Q: What does r2SCAN+rVV10 with HSE06 band edges give for the point defect Alᵢ in molybdenite (MoS₂) (P6₃/mmc) (at the chemical-potential limit giving the lowest formation energy, Δμ(Al) = -1.21 eV (elemental reference)) (remark: a lower state may be missing; not checked against measurements)?
A: The formation energy (charge +3, Fermi level at VBM) is 1.08 eV, the formation energy (charge +2, Fermi level at VBM) is 1.23 eV, the formation energy (charge +1, Fermi level at VBM) is 1.69 eV and the formation energy ΔEf with the Fermi level at the center of the bandgap is 2.43 eV.

Q: What does r2SCAN with HSE06 band edges + a hydrogenic model with r2SCAN's band mass give for the point defect Liᵢ in InAl₇N₈ (Cm) (ordered alloy, Li chemical potential of -0.84 eV with respect to elemental lithium) (remark: a lower state may be missing; not checked against measurements)?
A: The formation energy (charge 0, Fermi level at VBM) is 3.53 eV.

Task: estimate the r2SCAN with HSE06 band edges result for the point defect Ba_C in 4H-SiC (P6₃mc) (substitutional 2b site bonded to 4 Si, mean bond length at the site 1.88 Å, chemical-potential limit that minimises the formation energy, μ_Ba − μ_Ba(elemental) = -0.74 eV, μ_C − μ_C(elemental) = -0.28 eV) (remark: not converged with the cell's size; not checked against measurements).
Answer: formation energy (charge +2, Fermi level at VBM) 9.58 eV, formation energy (charge +1, Fermi level at VBM) 11.53 eV, formation energy (charge 0, Fermi level at VBM) 13.64 eV, formation energy (charge -1, Fermi level at VBM) 16.09 eV, formation energy (charge -2, Fermi level at VBM) 18.82 eV and formation energy ΔEf with the Fermi level at the center of the bandgap 12.72 eV

Task: estimate the HSE06 result for interstitial P in wurtzite ZnO (P63mc) (with the pure elements as reservoirs) (remark: a lower state may be missing; the guest may have taken a host atom's site; not checked against measurements).
Answer: formation energy (charge +4, Fermi level at VBM) -5.10 eV